{"formula": "one S atom on free-standing monolayer 1H-WS2 with two S vacancies, one in each face and as close as they can be", "case": "at the transition state for passing through", "xc": "r2SCAN+rVV10", "remark": "bonds of the sheet break open; changing places with one of the sheet's atoms may be far easier", "highest harmonic normal-mode frequency of the guest with all host atoms fixed [cm-1]": 518, "wavenumber of the guest's 2nd highest vibration in the harmonic approximation (sheet immobilised) [cm-1]": 517, "3rd-highest guest vibrational wavenumber in the frozen-sheet harmonic approximation, imaginary as negative [cm-1]": -172}